## AgAlTe2 [I-42d], Ge atom occupying a Te lattice site (GeTe), 1 in 16
DD-RSH-CAM results
calculated occupied-unoccupied gap: 1.206 eV

## Al7As5Sb2 [Cm], neutral As-site vacancy (VAs) (site 3 of 3), 28-atom cell
PBEsol results
remark: doubtful: it relaxed to a cell whose proportions differ from the given one's by over 8%
calculated occupied-unoccupied gap: 0.000 eV

## SrAu4Sn [F-43m], Ba atom occupying a Sr lattice site (BaSr), 1 in 4
r2SCAN+D3(BJ) results
calculated occupied-unoccupied gap: 0.000 eV

## HfZr3S7Se [P3m1], La atom occupying a Zr lattice site (LaZr) (site 1 of 3), 1 in 9
HSE06+D3(BJ) results
calculated occupied-unoccupied gap: 0.000 eV
highest spin magnetic moment among all atomic sites: 0.183 μB

## Rb2OsO2F4 [C2/m], N atom occupying an O lattice site (NO), 1 in 8
PBEsol results
calculated occupied-unoccupied gap: 0.047 eV

## Ag2HgSnS2Se2 [C2], Br substituting for S, 1 in 8
r2SCAN results
calculated occupied-unoccupied gap: 0.000 eV

## Pb4SnSe2Te3 [C2/m], As substituting for Te (site 2 of 2), 1 in 9
HSE06 results
calculated occupied-unoccupied gap: 0.000 eV

## PbSe2 [I4/mcm], Bi atom occupying a Pb lattice site (BiPb), 1 in 8
PBEsol results
calculated occupied-unoccupied gap: 0.000 eV